formula	space group	theory	result
TaWCu2	Pm	PET-OMat-S (machine-learned potential)	bulk modulus 199 GPa
Mo₃Ti	Cmcm	r2SCAN	average DOS within approximately ±0.2 eV of the Fermi level 0.724 states/eV per atom
GeSnS4	I-4	PET-MAD-S 1.6 (machine-learned potential)	bulk modulus 13 GPa
W3RuCN	C2	HSE06	calculated bandgap energy 0.0 eV